First-principles data

Nb3WO8 (space group C2/m), -1.5% uniaxial strain along [010] | PBEsol | average volume per atom: 11.4 Å³/atom
Cd2SSe (space group P-6m2), +2.4% biaxial strain in the (0001) plane, other dimensions held | r2SCAN | calculated minimum direct band gap: 0.562 eV
AsSbSeTe2 (space group R3m) | LDA | c33: 46.10 GPa | c44: 27.90 GPa | Poisson's ratio (Hill): 0.237 | polycrystalline longitudinal sound velocity: 3.479 km/s | polycrystalline transverse sound velocity: 2.043 km/s | Debye temperature from elastic wave velocities: 223.7 K
WFe2 (space group P63/mmc) | PBE (remark: doubtful) | calculated band gap: 0.00 eV
SrTi2HfO6 (space group R32) | PBE | average volume per atom: 11.9 Å³/atom
AgAuO (space group Cmme), +0.8% uniaxial strain along [100] | PBEsol | hole eff. mass (directional harmonic avg.): 0.262 m₀ | energy relative to the unstrained structure: 0.081 meV atom⁻¹ | σ_uniaxial (tensile > 0): 0.223 GPa
Sn2Sb2Te5 (space group R3m), +2% biaxial strain in the (0001) plane, other dimensions held | r²SCAN+rVV10 | mean nearest-neighbour (NN) spacing: 3.038 Å | minimum first-shell distance around Te: 2.990 Å | longest Te bond length in the first coordination shell: 3.416 Å
SnSiO4 (space group F-43m) | RPBE (remark: doubtful) | hole eff. mass (directional harmonic avg.): 2.562 m₀
FePtNi2 (space group Pmmm) | PBEsol | average volume per atom: 11.9 Å³/atom
InAlGaN3 (space group Cm) | PBE (remark: doubtful) | hole eff. mass (directional harmonic avg.): 0.480 m₀
AgFeC2O6 (space group R-3), -2% uniaxial strain along [0001] | PBE0 (remark: not the ground state) | net magnetization: 0.50 μ_B/atom
BaFe2PbO6 (space group P4/mmm) | AM05 | net magnetization: 0.73 μ_B/atom
Cs2AuMnCl6 (space group P-3m1), at 8 GPa | PBE | net magnetization: 0.40 μ_B/atom
Mg2ZnO3 (space group P3m1) | rigid-ion Morse (force field) | average volume per atom: 11.9 Å³/atom
MnAu2 (space group I4/mmm), +2.4% biaxial strain in the (001) plane, other dimensions held | PBEsol | mean nearest-neighbour (NN) spacing: 2.792 Å | minimum first-shell distance around Au: 2.792 Å | longest Au bond length in the first coordination shell: 2.929 Å
In3GaSe4 (space group P3m1) | PBE+D3(BJ) | electron effective mass m*: 0.08 m₀
Ni3Sn2Bi2 (space group C2/m) | WC | DOS within ~0.2 eV of EF: 0.482 states/eV per atom
GaAlO3 (space group R3) | PET-OMat-S (machine-learned potential) | average volume per atom: 9.9 Å³/atom
Zn2SiGeP4 (space group Pc) | MACE-MPA-0 (machine-learned potential) | bulk modulus B: 81 GPa
ZrSi3O8 (space group C2) | PBEsol | minimum first-shell distance around O: 1.619 Å | longest O bond length in the first coordination shell: 1.631 Å
NbMoO5 (space group Amm2) | vdW-DF-C09 | average volume per atom: 13.5 Å³/atom
tin monoxide (SnO), freestanding sheet | PBE (remark: doubtful: the differences between the cells may be largely numerical noise or rounding) | min. optical phonon freq. at Γ (imag. as negative): 87.05 cm^-1
Si2SSe3 (space group C2) | PBEsol | crystallographic density Dx: 3.668 g/cm^3 | mean nearest-neighbour (NN) spacing: 2.232 Å | lattice parameter along the a axis: 8.106 Å | b-axis length: 8.961 Å | c lattice constant: 8.107 Å | ∠(a, c) of the conventional cell: 91.06 degrees
Sn3SeTe2 (space group P-3m1), -1.5% biaxial strain in the (0001) plane | PBE | average volume per atom: 30.9 Å³/atom
ScAl7N8 (space group Cm) | MACE-MPA-0 (machine-learned potential) | formation energy from the elements: -1.46 eV/atom
Mn5Si3 (space group P6_3/mcm), +3% biaxial strain in the (0001) plane | r2SCAN | calculated band gap: 0.00 eV [observed: unstrained Mn5Si3 (P63/mcm): band gap = 0 eV (metallic, no gap)]
K2TaSbO6 (space group Fm-3m) | MACE-MPA-0 (machine-learned potential) | polycrystalline longitudinal sound velocity: 7.019 km/s | polycrystalline transverse sound velocity: 4.274 km/s | Debye temperature from elastic wave velocities: 597.2 K
Hf2ZrSiO8 (space group Amm2) | HSE06@PBE | calculated band gap: 5.43 eV
Fe3Co2Ni (space group P4/mmm) | PET-OMat-S (machine-learned potential) | GH: 36.17 GPa | Young's modulus (Voigt–Reuss–Hill average): 101.0 GPa | c11: 171.7 GPa | c12: 170.9 GPa | c13: 150.6 GPa | c33: 184.4 GPa
GaAl2As3 (space group Imm2) | PBEsol | average volume per atom: 23.0 Å³/atom
SrCeAlO4 (space group I4mm) | PBEsol | calculated band gap: 0.00 eV
bcc iron (space group Im-3m) | PBEsol | net magnetization: 2.14 μ_B/atom [observed: saturation moment per atom = 2.2 μB (bulk)]